{"compound": "Ba3 C1 F4 K1 N5", "space_group": "Cmme, orthorhombic", "method": "r2SCAN+rVV10", "volume [Å³/atom]": 17.6}
{"compound": "N2 Sc1 Ti1", "space_group": "I41/amd, tetragonal", "method": "r2SCAN meta-GGA", "volume [Å³/atom]": 10.3}